Simulation summary

1. AuNi₂ZnN (P4/mmm), in the unit cell of MgNi₂AuN: DFT (PBEsol) ab-plane ρ × λ 13.82 10⁻¹⁶ Ω m², (ρλ)_c 10.38 10⁻¹⁶ Ω m²
2. In₄As₃Bi (Amm2): DFT (PBEsol) bulk modulus B 49 GPa
3. SnZnCa₂ (P4/mmm): DFT (PBEsol) mean atomic volume 25.5 Å^3/atom
4. NbTiSi (I4/mmm): r²SCAN+rVV10 DOS within ~0.2 eV of EF 0.594 states/eV per atom